First-principles data

## the reaction CH3CH2OH* → CH3CH2O* + H* on Mo(110) precovered with 2.3 acac per nm², 1.75 nm² cell, acac: acetylacetonate
harmonic transition-state theory on optB88-vdW//rev-vdW-DF2 results
remark: the same calculation in rev-vdW-DF2 missed its lab check on clean surfaces' barriers; the layer has a lower arrangement that the search missed; the barrier may be too high, as the path starts above the reactants' lowest state; any barrier to entering the layer is left out
log10 of the probability of reaction per impinging gas molecule at 300 °C, provided the layer does not block it: -0.6

## the reaction (CH3)2NNH2* → CH3N(CH2)NH2* + H* on Ru(0001) precovered with 1.3 PhEt per nm², 1.59 nm² cell, PhEt: ethylbenzene
harmonic transition-state theory on rev-vdW-DF2 results
remark: this method missed its lab check on clean surfaces' barriers; any barrier to entering the layer is left out; may be too fast, as any rise to the separated fragments isn't counted
log10 of the probability of reaction per impinging gas molecule at 300 °C, provided the layer does not block it: 0.0